Computed values

[vdW-DF2] AgAl4 (10-11) (space group R-3m, no. 166), 5.0 Å slab (remark: doubtful: it includes the strain energy of another functional's geometry): surface energy = 0.62 J/m2
[PBE] MoFe2B4 (001) (space group Immm, no. 71), 18.9 Å slab: surface energy = 2.34 J/m2
[PET-OMat-S+D3(BJ) (machine-learned potential)] CsRbSiBrI5 (space group Imm2), (010) surface, 4.0 Å film: surface energy = 0.17 J/m2
[PBE] CuPt-ordered GaAlAs2 (space group R3m), (11-20) surface, 10.2 Å film: surface energy = 0.64 J/m2
[SevenNet-0 (machine-learned potential)] MgZn2-type ZrRu2 (10-10), 4.4 Å slab: surface energy = 2.20 J/m2
[MACE-MPA-0 (machine-learned potential)] TiTaAl2 (space group Pmmm), (110) surface, 4.6 Å film: surface energy = 1.71 J/m2
[r2SCAN] Pb2SSe (110) (space group P4mm, no. 99), 15.3 Å slab: surface energy = 0.24 J/m2
[PET-OMat-S (machine-learned potential)] HfSnO4 (010) (space group Cmmm, no. 65), 13.6 Å slab: surface energy = 1.10 J/m2
[PBE] hexagonal Na3Bi (0001) (space group P63/mmc, no. 194), 9.6 Å slab (remark: doubtful: it includes the strain energy of another functional's geometry): surface energy = 0.23 J/m2
[LDA] W5Mo (010) (space group Cmmm, no. 65), 9.0 Å slab (remark: doubtful: it includes the strain energy of another functional's geometry): surface energy = 3.73 J/m2
[PBE+D3(BJ)] In2AlP3 (010) (space group Imm2, no. 44), 12.2 Å slab (remark: doubtful: it includes the strain energy of another functional's geometry): surface energy = 0.87 J/m2
[PBE+U] zinc-blende CuCl (space group F-43m), (110) surface, 9.4 Å film (remark: doubtful: it includes the strain energy of another functional's geometry): surface energy = 0.07 J/m2
[PBEsol] orthorhombic Ta3N5 (001), 10.2 Å slab: surface energy = 1.88 J/m2
[PBEsol] TaVN2 (100) (space group Imm2, no. 44), 8.6 Å slab (remark: doubtful: it includes the strain energy of another functional's geometry): surface energy = 3.57 J/m2
[PBE] hexagonal close-packed Os (0001), 13.0 Å slab: surface energy = 2.97 J/m2
[EAM (force field)] Cu (001) (space group Fm-3m, no. 225), 14.5 Å slab: surface energy = 1.35 J/m2; vs expt.: Cu (Fm-3m): mean surface energy = 1.78 J/m²
[PBE] rhombohedral Sb (11-20) (space group R-3m, no. 166), 8.8 Å slab: surface energy = 0.32 J/m2
[PBE] HfTiO4 (001) (space group P2/c, no. 13), 7.7 Å slab: surface energy = 1.06 J/m2
[PBE] Ti2CoPtSi2 (010) (space group P21/m, no. 11), 5.6 Å slab (remark: doubtful: it includes the strain energy of another functional's geometry): surface energy = 2.49 J/m2
[PET-OMAD-S (machine-learned potential)] Ba3SrBi2 (100) (space group Immm, no. 71), 10.6 Å slab: surface energy = 0.30 J/m2
[MACE-MPA-0 (machine-learned potential)] Zr2Si (101) (space group I4/mcm, no. 140), 10.3 Å slab: surface energy = 1.89 J/m2
[SevenNet-0 (machine-learned potential)] Ti6CN5 (100) (space group C2/m, no. 12), 4.5 Å slab: surface energy = 2.71 J/m2
[PBE+D4] BaCa2S3 (11-20) (space group P-3m1, no. 164), 8.3 Å slab (remark: doubtful: it includes the strain energy of another functional's geometry): surface energy = 0.82 J/m2
[PBE] Ga2AlP2Sb (11-20) (space group P3m1, no. 156), 4.1 Å slab: surface energy = 0.43 J/m2
[PBEsol] ThRu2Ge2 (100) (space group I4/mmm, no. 139), 8.5 Å slab: surface energy = 2.04 J/m2
[LDA] ZnSiN2 (space group P3m1), (11-20) surface, 7.7 Å film (remark: doubtful: it includes the strain energy of another functional's geometry): surface energy = 1.41 J/m2
[PET-OMat-S (machine-learned potential)] NaGaTe2 (101) (space group I4/mcm, no. 140), 15.5 Å slab: surface energy = 0.28 J/m2
[MACE-MPA-0 (machine-learned potential)] Ga2S3 (100) (space group Imm2, no. 44), 3.6 Å slab: surface energy = 0.30 J/m2
[PBE] NbMo2 (100) (space group Fmmm, no. 69), 8.0 Å slab: surface energy = 3.08 J/m2
[PBE] NiMn (10-10) (space group R-3m, no. 166), 3.5 Å slab (remark: doubtful: it includes the strain energy of another functional's geometry): surface energy = 3.13 J/m2
[PBE] ZrTiSi4 (010) (space group Amm2, no. 38), 9.0 Å slab (remark: doubtful: it includes the strain energy of another functional's geometry): surface energy = 1.88 J/m2
[PET-MAD-S 1.6 (machine-learned potential)] IrPtGeSi (space group Pmn21), (100) surface, 5.4 Å film: surface energy = 1.71 J/m2